According to DD-r²SCAN, Si on Hf's site next to W on Hf's site in monoclinic HfO2 (space group P21/c) (net spin 2 μB at charge 0 and 1 μB at charge -1, in a metastable form at charge -1) (remark: the host also self-traps holes; such values missed their lab check) has a vertical emission energy if radiative (hole capture at charge -1) of 4.52 eV and a vertical photoionization energy (hole release from charge 0) of 6.49 eV.